Simulation summary

Sr$_2$Ag$_3$Al$_5$ (space group Ibam, orthorhombic) was studied in r2SCAN meta-GGA, where its reflectivity for light of wavelength 450 nm equals 46 %, its reflectivity for light of wavelength 550 nm equals 61 %, its reflectivity for light of wavelength 633 nm equals 63 % and its reflectivity for light of wavelength 650 nm equals 63 %.

Ag$_7$Zn$_5$In (space group Imm2, orthorhombic) was studied in r2SCAN meta-GGA, where its reflectivity for light of wavelength 450 nm equals 78 %, its reflectivity for light of wavelength 550 nm equals 78 %, its reflectivity for light of wavelength 633 nm equals 79 % and its reflectivity for light of wavelength 650 nm equals 79 %.

Within r2SCAN meta-GGA, Ca$_4$Pt$_2$N (space group I4/mmm, tetragonal) is found to have a reflectivity for light of wavelength 450 nm of 40 %, a reflectivity for light of wavelength 550 nm of 36 %, a reflectivity for light of wavelength 633 nm of 39 % and a reflectivity for light of wavelength 650 nm of 39 %.

Within r2SCAN+rVV10, EuAgSb (space group P6$_3$/mmc, hexagonal) is found to have a reflectivity for light of wavelength 450 nm of 52 %, a reflectivity for light of wavelength 550 nm of 51 %, a reflectivity for light of wavelength 633 nm of 45 % and a reflectivity for light of wavelength 650 nm of 44 %.

SrInSn (space group P$\bar{6}$m2, hexagonal) was studied in r2SCAN meta-GGA, where its reflectivity for light of wavelength 450 nm equals 41 %, its reflectivity for light of wavelength 550 nm equals 48 %, its reflectivity for light of wavelength 633 nm equals 41 % and its reflectivity for light of wavelength 650 nm equals 39 %.

Within r2SCAN+rVV10, manganese diselenide (space group Cmce, orthorhombic) is found to have a reflectivity for light of wavelength 450 nm of 46 %, a reflectivity for light of wavelength 550 nm of 41 %, a reflectivity for light of wavelength 633 nm of 43 % and a reflectivity for light of wavelength 650 nm of 43 %.

Zr$_3$RhIr$_2$Ga$_3$ (space group P$\bar{6}$2m, hexagonal) was studied in r2SCAN meta-GGA, where its reflectivity for light of wavelength 450 nm equals 53 %, its reflectivity for light of wavelength 550 nm equals 52 %, its reflectivity for light of wavelength 633 nm equals 48 % and its reflectivity for light of wavelength 650 nm equals 47 %.

Within r2SCAN+rVV10, TlAgSbBr$_6$ (space group P$\bar{3}$1c, trigonal) is found to have a reflectivity for light of wavelength 450 nm of 20 %, a reflectivity for light of wavelength 550 nm of 18 %, a reflectivity for light of wavelength 633 nm of 15 % and a reflectivity for light of wavelength 650 nm of 15 %.

Sr$_2$IrAgN (space group P4/mmm, tetragonal) was studied in r2SCAN meta-GGA, where its reflectivity for light of wavelength 450 nm equals 44 %, its reflectivity for light of wavelength 550 nm equals 50 %, its reflectivity for light of wavelength 633 nm equals 53 % and its reflectivity for light of wavelength 650 nm equals 53 %.

Nb$_4$MoSn$_2$Si (space group I4/mcm, tetragonal) was studied in r2SCAN meta-GGA, where its reflectivity for light of wavelength 450 nm equals 51 %, its reflectivity for light of wavelength 550 nm equals 57 %, its reflectivity for light of wavelength 633 nm equals 57 % and its reflectivity for light of wavelength 650 nm equals 57 %.

La$_2$AgAu$_4$Zn$_3$ (space group P$\bar{4}$m2, tetragonal) was studied in r2SCAN meta-GGA, where its reflectivity for light of wavelength 450 nm equals 50 %, its reflectivity for light of wavelength 550 nm equals 64 %, its reflectivity for light of wavelength 633 nm equals 69 % and its reflectivity for light of wavelength 650 nm equals 68 %.

Within r2SCAN meta-GGA, Sr5Al5Sb (space group P-6m2) is found to have a reflectivity for light of wavelength 450 nm of 51 %, a reflectivity for light of wavelength 550 nm of 46 %, a reflectivity for light of wavelength 633 nm of 55 % and a reflectivity for light of wavelength 650 nm of 56 %.

Within r2SCAN meta-GGA, Ho5Tl3 (space group I4/mcm) is found to have a reflectivity for light of wavelength 450 nm of 31 %, a reflectivity for light of wavelength 550 nm of 44 %, a reflectivity for light of wavelength 633 nm of 55 % and a reflectivity for light of wavelength 650 nm of 56 %.

Within r2SCAN meta-GGA, Sc2ZrSe4 (space group C2/m) is found to have a reflectivity for light of wavelength 450 nm of 28 %, a reflectivity for light of wavelength 550 nm of 20 %, a reflectivity for light of wavelength 633 nm of 23 % and a reflectivity for light of wavelength 650 nm of 25 %.

Within r2SCAN meta-GGA, SrIrGeSi$_2$ (space group I4mm, tetragonal) is found to have a reflectivity for light of wavelength 450 nm of 42 %, a reflectivity for light of wavelength 550 nm of 53 %, a reflectivity for light of wavelength 633 nm of 60 % and a reflectivity for light of wavelength 650 nm of 61 %.

Within r2SCAN meta-GGA, Ba$_3$Ag$_4$Ge$_4$ (space group Immm, orthorhombic) is found to have a reflectivity for light of wavelength 450 nm of 40 %, a reflectivity for light of wavelength 550 nm of 40 %, a reflectivity for light of wavelength 633 nm of 43 % and a reflectivity for light of wavelength 650 nm of 43 %.

Within r2SCAN meta-GGA, PdZn$_2$Al (space group P4/mmm, tetragonal) is found to have a reflectivity for light of wavelength 450 nm of 60 %, a reflectivity for light of wavelength 550 nm of 67 %, a reflectivity for light of wavelength 633 nm of 69 % and a reflectivity for light of wavelength 650 nm of 69 %.

Within r2SCAN meta-GGA, Sc$_2$Rh$_4$ZnIn (space group P4/mmm, tetragonal) is found to have a reflectivity for light of wavelength 450 nm of 43 %, a reflectivity for light of wavelength 550 nm of 42 %, a reflectivity for light of wavelength 633 nm of 58 % and a reflectivity for light of wavelength 650 nm of 58 %.

Within r2SCAN meta-GGA, BaPt$_2$Ga$_2$ (space group Fddd, orthorhombic) is found to have a reflectivity for light of wavelength 450 nm of 43 %, a reflectivity for light of wavelength 550 nm of 44 %, a reflectivity for light of wavelength 633 nm of 49 % and a reflectivity for light of wavelength 650 nm of 50 %.

Within r2SCAN meta-GGA, V$_4$Cr (space group R$\bar{3}$m, rhombohedral) is found to have a reflectivity for light of wavelength 450 nm of 54 %, a reflectivity for light of wavelength 550 nm of 55 %, a reflectivity for light of wavelength 633 nm of 54 % and a reflectivity for light of wavelength 650 nm of 55 %.

Within r2SCAN meta-GGA, Ba3Cu4Ga2 (space group C2/m) is found to have a reflectivity for light of wavelength 450 nm of 50 %, a reflectivity for light of wavelength 550 nm of 57 %, a reflectivity for light of wavelength 633 nm of 57 % and a reflectivity for light of wavelength 650 nm of 58 %.

Within r2SCAN meta-GGA, Zr$_2$Rh$_3$Al (space group P6$_3$/mmc, hexagonal) is found to have a reflectivity for light of wavelength 450 nm of 57 %, a reflectivity for light of wavelength 550 nm of 61 %, a reflectivity for light of wavelength 633 nm of 64 % and a reflectivity for light of wavelength 650 nm of 64 %.

Within r2SCAN meta-GGA, Pt$_4$BiP (space group C2/m, monoclinic) is found to have a reflectivity for light of wavelength 450 nm of 52 %, a reflectivity for light of wavelength 550 nm of 54 %, a reflectivity for light of wavelength 633 nm of 56 % and a reflectivity for light of wavelength 650 nm of 56 %.

TaNbSi2As2 (space group P4mm) was studied in r2SCAN meta-GGA, where its reflectivity for light of wavelength 450 nm equals 53 %, its reflectivity for light of wavelength 550 nm equals 48 %, its reflectivity for light of wavelength 633 nm equals 48 % and its reflectivity for light of wavelength 650 nm equals 47 %.